Calculated properties

Crystal & Space group & Functional & Result \\
\hline
RbPbF3 & R3c & r2SCAN+rVV10 & dn_avg/dP 13.72 10⁻³ per GPa; highest AO figure of merit for longitudinal acoustic waves 10.1 10⁻¹⁵ s³/kg; maximum n⁷p²/(ρv) for Brillouin scattering 151.6 10⁻⁹ m² s/kg \\
orthorhombic CaCl2 & Pnnm & r2SCAN meta-GGA & dn_avg/dP 19.32 10⁻³ per GPa; stress-optical constant C$_{max}$ 15.8 per TPa; highest AO figure of merit for longitudinal acoustic waves 12.36 10⁻¹⁵ s³/kg \\
BaCa$_7$Br$_8$F$_8$ & P4mm, No. 99 & r2SCAN meta-GGA & dn_avg/dP 33.81 10⁻³ per GPa; stress-optical constant C$_{max}$ 20.3 per TPa; highest AO figure of merit for longitudinal acoustic waves 68.43 10⁻¹⁵ s³/kg; maximum n⁷p²/(ρv) for Brillouin scattering 257.7 10⁻⁹ m² s/kg \\
BaScHO$_2$ & P4/mmm, No. 123 & r2SCAN+rVV10 & dn_avg/dP 2.20 10⁻³ per GPa; stress-optical constant C$_{max}$ 2.89 per TPa; highest AO figure of merit for longitudinal acoustic waves 0.84 10⁻¹⁵ s³/kg; maximum n⁷p²/(ρv) for Brillouin scattering 65.0 10⁻⁹ m² s/kg \\
RaBaNH & R$\bar{3}$m, No. 166 & r2SCAN+rVV10 & dn_avg/dP 36.26 10⁻³ per GPa; stress-optical constant C$_{max}$ 62.63 per TPa; highest AO figure of merit for longitudinal acoustic waves 104.2 10⁻¹⁵ s³/kg; maximum n⁷p²/(ρv) for Brillouin scattering 2690.9 10⁻⁹ m² s/kg \\
Li$_2$ZnI$_4$ & I$\bar{4}$2m, No. 121 & r2SCAN+rVV10 & dn_avg/dP 58.69 10⁻³ per GPa; stress-optical constant C$_{max}$ 32.1 per TPa; highest AO figure of merit for longitudinal acoustic waves 75.44 10⁻¹⁵ s³/kg; maximum n⁷p²/(ρv) for Brillouin scattering 601 10⁻⁹ m² s/kg \\
K$_2$TlAsS$_3$ & P2$_1$3, No. 198 & r2SCAN+rVV10 & dn_avg/dP 72.66 10⁻³ per GPa; stress-optical constant C$_{max}$ 40.46 per TPa; highest AO figure of merit for longitudinal acoustic waves 141 10⁻¹⁵ s³/kg; maximum n⁷p²/(ρv) for Brillouin scattering 1605.5 10⁻⁹ m² s/kg \\
RbTl$_2$BSe$_3$ & P2$_1$, No. 4 & r2SCAN+rVV10 & dn_avg/dP 96.44 10⁻³ per GPa; stress-optical constant C$_{max}$ 60.2 per TPa; highest AO figure of merit for longitudinal acoustic waves 414.1 10⁻¹⁵ s³/kg; maximum n⁷p²/(ρv) for Brillouin scattering 4393.8 10⁻⁹ m² s/kg \\